crystal	space group	theory	magnetic moment [Bohr magnetons per atom]
Fe4GaAl5	P4/mmm	r²SCAN	0.3
Rb₂RuCl₅Br	I4mm	r²SCAN	0.2